Calculated properties

Formula; Case; Theory; Remark; Result
InSb (F-43m) with Be on 6.25% of the In sites (9.0×10²⁰ cm⁻³); periodic array of neutral dopants, at the undoped r2SCAN+rVV10 lattice, no spin-orbit coupling; HSE06 on r²SCAN geometries; this method missed its lab check; "shift of the absorption onset to higher energy on adding as many holes to the rigid bands of the undoped host 0.608 eV; optical mass m_opt of the pristine host in the rigid-band approximation (RBA) at equivalent hole doping 0.393 m_e; ħω_p (unscreened, undoped host in the RBA, equal hole density) 1.78 eV"
c-Si; Au–B complex (Au_Si–B_Si), lowest-energy structure taken separately for each charge; HSE06 hybrid DFT; the spin is unsure; "charge-state transition level (+/0) referenced to the VBM 0.23 eV; pressure coefficient of the energy separation from the VBM up to the (+1/0) level -7 meV/GPa; pressure coefficient of EC − ε(+1/0) -11 meV/GPa"
O-vacancy defect near the interface of an amorphous SiO₂ film on amorphous InGaZnO₄; 0.7 Å into the a-InGaZnO₄ from interface 2; r2SCAN meta-GGA; "one site in one model; one charge is only metastable; the glass itself may hold the carrier; the defect moves or rebonds away from this site; a lower structure may be missing; the same calculation in HSE06 missed its lab check"; +2/0 CTL referenced to the VBM of amorphous InGaZnO₄ 2.30 eV
O-vacancy defect near the interface of an amorphous ZrO₂ film on amorphous Al₂O₃; 5.2 Å into the amorphous Al2O3 from interface 1, total charge 0, reaction: the O vacancy + H2 → 2 H on its cations; r2SCAN meta-GGA; "one path at one site in one model; only H's modes are counted; not checked against measurements"; "ZPE correction to the forward barrier (H) -0.063 eV; ΔZPE of the forward barrier for D -0.045 eV; change in reverse barrier height due to zero-point energy, H case -0.068 eV; ZPE correction to the reverse activation energy (D) -0.048 eV; reaction ZPE change, products minus reactants, with ¹H 0.005 eV; ZPE correction to ΔE_rxn with D in place of H 0.003 eV"